Simulation summary

- Co₃Ge (space group Pm-3m): WC magnetic moment 0.77 μB per atom
- L10 MnAl: DFT-LDA magnetic moment 1.25 μB per atom
- NaMnSb (space group P4/nmm): r2SCAN meta-GGA magnetic moment 0.00 μB per atom
- CrMn₂Ru (space group Fm-3m): WC (remark: doubtful) magnetic moment 1.03 μB per atom
- TaFeIr₂ (space group I-4m2): r²SCAN+rVV10 (remark: not the ground state) magnetic moment 0.81 μB per atom
- CoNi3Al2 (space group P2/m): HSE06 hybrid DFT magnetic moment 0.56 μB per atom
- CrSbF₆ (space group R-3): rev-vdW-DF2+U magnetic moment 0.38 μB per atom
- MnCo2Bi (space group Immm): HSE12s magnetic moment 2.13 μB per atom